* rutile TiO2 in P42/mnm, Na interstitial: DFT-r2SCAN Bader charge of the Na atom in charge state +1 0.83 e
* clean Si(100)-p(2×2) with buckled dimers, O atom (bonded to C, and to Si of the surface) of intact adsorbed CO2, at a coverage of 0.85/nm²: r2SCAN ΔSCF on r2SCAN+rVV10 geometries (remark: not checked against measurements) O 1s core-level shift (CLS) from the line of O bound to C in gas-phase CO2 -4.93 eV, O 1s XPS shift due to initial-state effects, relative to C-bound O in CO2 vapor -1.06 eV, O 1s core-level shift minus its initial-state part, relative to O bonded to C in gas-phase CO2 -3.87 eV
* SrCd in Pm-3m, r2SCAN structure: HSE06 + Boltzmann transport with a constant relaxation time (remark: the same calculation in r2SCAN missed its lab check on Hall coefficients for a constant mean free path) normal Hall coefficient at 295 K (low field, negative for n-type conduction) 0.571 ×10⁻¹⁰ m³/C
* Ru in Fm-3m, Sn on Ru's site at the intrinsic stacking fault on (111): r2SCAN (VASP) (remark: not checked against measurements; the reference site may not be converged) ΔE_seg (site adjacent to the fault plane, nearest position, negative = segregation favored) 0.775 eV, segregation energy at the lowest-energy site near the fault (negative = bound) -0.073 eV
* bare CoSi2(111), ending in a Si-Co-Si trilayer, N atom (bonded to O and Co, and to Si and Co of the surface) of intact adsorbed Co(CO)3(NO), coverage 0.91 per nm²: PBEsol ΔSCF on r2SCAN+rVV10 geometries (remark: its lab check passed, but had no case like this; at best metastable, as a reacted form is lower) N 1s binding energy (referenced to the Fermi level, calibrated to one measured line) 398.87 eV
* aqueous conversion of [Co(C2H8N2)2(H2O)2]²⁺ (octahedral, quartet, ligand bound by 4 amine N) to [Co(C2H8N2)2(H2O)]²⁺ (square pyramidal, doublet, ligand bound by 4 amine N), balanced by liquid water; ligand, in any protonation state: ethylenediamine: PBE0-D3(BJ)/SMD//B3LYP-D4 with no outer waters (remark: not checked against measurements) standard Gibbs free energy change at 25 °C 22.2 kJ mol⁻¹
* N(CH3)2 adsorbed on Al/Ni-terminated NiAl(110), A = 0.94 nm²: r2SCAN+rVV10//rev-vdW-DF2 (remark: not checked against measurements; the surface itself rearranges; at best metastable in rev-vdW-DF2; a forced packing, past saturation) E_f/adsorbate (mean) at 7.5 per nm², gas references CH4, NH3 and H2 3.14 eV
* aqueous [Nb(O2)2(OH)(H2O)3], distorted dodecahedral, singlet, ligand bound by 4 O; ligand, in any protonation state: peroxide: B3LYP-D4/C-PCM with no outer waters shortest niobium–ligand oxygen bond distance 1.968 Å, longest bond length from Nb to the ligand's O 2.004 Å, Nb–OH bond length 1.972 Å, shortest Nb–O(aqua) bond length 2.250 Å, greatest niobium–oxygen bond length to an aqua ligand 2.309 Å
* amorphous InGaZnO4 (cooled at 270 K/ps), O atom (bonded to 1 In, 1 Ga and 1 Zn; 2.33 Å from the defect) at an O vacancy holding one H (charge +1; as H on metal; the missing O was bonded to 1 Ga and 3 Zn; nearest metals Ga at 1.8 Å, Zn at 2.1 Å, Zn at 2.3 Å, Zn at 2.8 Å and Zn at 2.9 Å): LAK on r2SCAN geometries (remark: such values missed their lab check; a learned potential made the glass) C_Q (e²qQ/h) of ¹⁷O 5.09 MHz
* O vacancy near the interface of SiO2 on the polar faces of GaN, 0.7 Å into the amorphous SiO2 from interface 1, the Ga face, (0001), of GaN against SiO2, total charge 0, reaction: the O vacancy + H2 → 2 H on its cations: DFT-HSE06 (remark: one path at one site in one model; not checked against measurements) initial-state energy, EIS, with the lone neutral site and H2 in the gas phase as the energy zero 0.04 eV, transition-state energy relative to the isolated neutral site and gas-phase H2 0.43 eV, EFS − E(site⁰) − E(H2, gas) -1.28 eV
* gas-phase reaction GaCl3(NHMe2) → GaCl3 + HNMe2: a collision-limit estimate on ωB97M(2)//PBE0-D3(BJ) (remark: not checked against measurements) log10 of an upper bound on the high-pressure rate constant in s⁻¹ at 200 °C 0.8, log10 of an upper bound on the high-pressure rate constant in s⁻¹ at 300 °C 3.9, log10 of an upper bound on the high-pressure rate constant in s⁻¹ at 400 °C 6.0
* hydroxylated monoclinic HfO2(-111), with 2.3 terminal OH and 2.3 bridging OH per nm², after replacing 1.5 OH per nm² by F, 1.31 nm² cell: r2SCAN+rVV10 Bader charge state (average net charge) of newly added F attached to 1 Hf -0.76 e, mean bonded F-Hf interatomic distance, added F attached to 1 Hf 1.971 Å